At the r2SCAN+rVV10 level, a neutral Ag-site vacancy in K₂Ag₂GeSe₄ (Fddd, No. 70) shows a change in total supercell magnetisation on introducing a vacancy of 0.00 μB.
At the r2SCAN meta-GGA level, Li₅NiNb₆O₁₈ (P3, No. 143) (remark: the magnetic order is undecided) shows a magnetization M of 0.0 Bohr magnetons per atom.